Computed values

Within B1WC, AgMnZrS4 (No. 74) (remark: not the ground state) is found to have a net magnetic moment of 0.57 μB/atom. Within rVV10, an ultrathin sheet of Mn2Ga2Se5 (No. 164) (N = 2 layers) (remark: not the ground state) is found to have a net magnetic moment of 1.05 μB/atom. The (101) surface of RhCo2Ni2Al5 (P4/mmm) (5.6 Å film) was studied in PBEsol+SOC, where its net magnetic moment equals 0.15 μB/atom. The (0001) face of PdNi2 (No. 164) (12.4 Å thick layer) was studied in r2SCAN+rVV10, where its net magnetic moment equals 0.63 μB/atom.